{"formula": "gaseous SiEt(OMe)", "case": "name: ethyl(methoxo)silicon", "xc": "ωB97M-V//ωB97X-D3(BJ)", "ΔE_relax (cation, neutral geometry → cation geometry) [eV]": -0.43}
{"formula": "oxygen vacancy (V_O) close to the interface between amorphous Al2O3 and amorphous InGaZnO4", "case": "5.1 Å into the amorphous Al2O3 from interface 1, at a site bonded to 4 Al", "xc": "HSE06", "remark": "one site in one model; one charge is only metastable; a nearby site is lower; a lower state of another sort isn't counted; a lower structure may be missing; this method missed its lab check", "ε(+2/+1) − E_VBM, a-InGaZnO4 [eV]": 3.60, "E_C − E_t (+2/+1, a-InGaZnO4) [eV]": -0.97, "ε(+2/+1) − E_VBM, a-Al2O3 [eV]": 3.39, "E_C − E_t (+2/+1, a-Al2O3) [eV]": 2.05, "ε(+2/0) − E_VBM, a-InGaZnO4 [eV]": 3.46, "E_C − E_t (+2/0, a-InGaZnO4) [eV]": -0.84}
{"formula": "the asymmetric 25.9° tilt grain boundary about [111], (-9 16 -7)/(-1 1 0) in fcc Rh", "xc": "PBEsol", "remark": "not checked against measurements", "grain boundary energy [J m⁻²]": 1.82}
{"formula": "amorphous InGaZnO4 generated with a cooling rate of 270 K/ps", "case": "Zn atom (bonded to 4 O; 2.76 Å from the defect) at interstitial H (charge -1; as a hydroxyl; nearest metals Zn at 2.5 Å, In at 2.5 Å, In at 2.7 Å, Zn at 2.7 Å and Zn at 2.8 Å)", "xc": "HSE06 on r²SCAN geometries", "remark": "such values missed their lab check; a learned potential made the glass; the structure isn't a minimum in HSE06; it may ionize in a larger cell; metals trap two of the electrons, and in HSE06 such forms are almost never as stable as charge +1; includes a lasting rearrangement of the glass", "⁶⁷Zn quadrupolar coupling constant C_Q [MHz]": 24.0}
{"formula": "Si–Si oxidation by HO2⁻(aq) in silicon modeled as the SiF3-SiH3 cluster", "case": "3 further explicit waters, etchant at 1 mol/L, multistep oxidation", "xc": "PBE0-D3(BJ)/SMD//B3LYP-D4", "remark": "this method missed its lab check", "Gibbs energy of the fifth transition state relative to the separated reactants (Si-O forms, Si-Si breaks, O-O breaks and H transfer, 25 °C) [kJ/mol]": -23.9, "product-complex free energy at 25 °C, referenced to the free reactants [kJ/mol]": -579.2}
{"formula": "(101)-oriented α-cristobalite SiO2 with 4.9 × 10¹⁴ surface OCH3 groups/cm²", "case": "surface Si atom (bonded to 4 O; 3.3 Å below the surface's top heavy atom; one of 4 alike)", "xc": "HSE06 ΔSCF on r²SCAN+rVV10 geometries", "remark": "its lab check passed, but had no case like this", "Si 2p3/2 BE (vs. E_vac, one-point calibration to experiment) [eV]": 107.63}
{"formula": "Cl/Si(100)-(2×1) (1 ML, one Cl per dimer atom)", "case": "surface Si atom (bonded to Cl and 2 Si, and to O of the adsorbate; 1.9 Å below the adsorbate-free surface's top heavy atom) beside reacted acetone (inserted into a surface Si-Si bond), coverage 0.85 per nm²", "xc": "PBEsol ΔSCF on r²SCAN+rVV10 geometries", "remark": "other products may be lower", "binding energy E_b of the silicon 2p3/2 level with respect to the vacuum level of the surface without adsorbates (calibrated to one measured line) [eV]": 106.35, "Si 2p3/2 CLS relative to the substrate component [eV]": 1.34}
{"formula": "bixbyite In2O3", "sg": "Ia-3, No. 206", "case": "O interstitial paired with an O interstitial, charge 0, C1 symmetry, local vibrational mode: the highest of 2, mainly a stretch of O-O", "xc": "RPBE at r²SCAN's lattice", "remark": "its lab check passed, but had no case like this", "ν_harm [cm-1]": 891}
{"formula": "In-Ga-Zn oxide (amorphous, 2:2:1 metal atomic ratio)", "case": "Zn atom (bonded to 5 O; 3.65 Å from the defect) at interstitial H (charge +1; as a hydroxyl; nearest metals Ga at 2.4 Å, Ga at 2.4 Å, In at 2.9 Å, In at 3.1 Å and Ga at 3.1 Å)", "xc": "r²SCAN", "remark": "such values missed their lab check; a learned potential made the glass", "⁶⁷Zn quadrupolar coupling constant C_Q [MHz]": 21.9, "asymmetry parameter η of the electric field gradient tensor": 0.32}
{"formula": "the gas-phase reaction Ti(NEtMe)4 + SiH4 → TiH(NEtMe)3 + SiH3(NEtMe)", "xc": "r²SCAN-D4//PBE0-D3(BJ)", "remark": "not checked against measurements", "enthalpy of reaction at 298 K [kJ/mol]": 61.1}
{"formula": "pair of (001) TiN electrodes separated by amorphous HfO2 and amorphous SiO2 (stack enriched in O by 1.7 atoms/nm²)", "case": "Ti atom (bonded to 5 N at 2.08 to 2.15 Å and 1 O at 2.14 Å; bonded to the added O; 2.1 Å into the electrode from the electrode's outer plane against the amorphous SiO2) at O on N's site (4.2 Å into the electrode from the electrode's outer plane against the amorphous HfO2) in a stack", "xc": "PBEsol ΔSCF on r²SCAN geometries", "remark": "atoms' shifts narrowly missed their lab check; one small model of the interface", "Ti 2p3/2 BE (vs. E_F, calibrated to one measured line) [eV]": 455.44, "Ti 2p core-level shift (CLS) referenced to the mean binding energy within the electrode in the absence of the defect [eV]": -0.13, "Ti 2p initial-state shift with respect to the average binding energy in the electrode interior of the defect-free stack [eV]": -0.08, "Ti 2p BE shift due to core-hole screening, relative to the mean line inside the electrode with the defect absent [eV]": -0.05}
{"formula": "clean Cu(111)", "case": "O atom (in Cl3MoO; bonded to Mo) of the adsorbed product of the step MoOCl4 → MoOCl3* + Cl*, coverage 1.14 per nm²", "xc": "PBEsol ΔSCF on r²SCAN+rVV10 geometries", "remark": "its lab check passed, but had no case like this; may be in another magnetic state; the product may have lower forms", "O 1s BE (vs. E_F, one-point calibration to experiment) [eV]": 530.21}
{"formula": "amorphous In-Zn oxide (In:Zn = 1:1)", "case": "O atom (bonded to 3 In and 1 Zn; 3.83 Å from the defect) (the lower in shift of 2 such) at an O vacancy (charge +2; the missing O was bonded to 4 In; nearest metals In at 1.8 Å, In at 2.3 Å, In at 2.7 Å, In at 2.7 Å and In at 3.4 Å)", "xc": "r²SCAN", "remark": "not checked against measurements; a learned potential made the glass; the structure isn't a minimum in HSE06; includes a lasting rearrangement of the glass; without the cell's charged background, about 0.2 eV higher per unit of positive charge; with the core hole its sign may differ", "initial-state contribution to the O 1s binding energy shift from the average over O atoms in the defect-free film [eV]": -0.19, "initial-state O 1s core-level binding energy shift relative to the same atom in the defect-free structure [eV]": -0.17}
{"formula": "In-Ga-Zn oxide (amorphous, 1:1:4 metal atomic ratio)", "case": "Zn atom (bonded to 5 O at 1.95 to 2.48 Å), defect-free, quenched sample 4", "xc": "r²SCAN", "remark": "such values missed their lab check; a learned potential made the glass; the sign means little, as η is near 1", "⁶⁷Zn quadrupolar coupling constant C_Q [MHz]": 9.5, "asymmetry parameter η of the electric field gradient tensor": 0.90}
{"formula": "Ca2Pd2In", "sg": "C2/c, No. 15", "case": "r2SCAN structure, axes b < c < a", "xc": "r²SCAN + Boltzmann transport with a constant mean free path", "remark": "not checked against measurements", "transverse Lorentz-force magnetoresistance Δρ/ρ (mean over three axes, B × MFP = 100 T nm) [%]": 3.1, "transverse Lorentz-force magnetoresistance Δρ/ρ (mean over three axes, B × MFP = 1000 T nm) [%]": 57, "orbital magnetoresistance with field parallel to current (average of three axes, B times mean free path = 100 T nm) [%]": 1.8, "orbital magnetoresistance with field parallel to current (average of three axes, B times mean free path = 1000 T nm) [%]": 32}
{"formula": "non-crystalline HfO2 carrying 6.7 OH per nm² of surface", "case": "C atom (in C2F3O2; bonded to 3 F and C) of reacted CF3COOH (split into C2F3O2 (on Hf) and H (on O)), coverage 0.84 per nm²", "xc": "r²SCAN ΔSCF on r²SCAN+rVV10 geometries", "remark": "not checked against measurements; one small patch, and a learned potential made the glass; other products may be lower", "C 1s binding energy shift relative to C bonded to 3 F and C in gas-phase CF3COOH [eV]": -1.81, "initial-state contribution to the C 1s core-level shift relative to C bonded to 3 F and C in gas-phase CF3COOH [eV]": -0.67, "core-hole screening contribution to the C 1s binding energy shift with respect to C bound to 3 F and another C in gaseous CF3COOH [eV]": -1.14}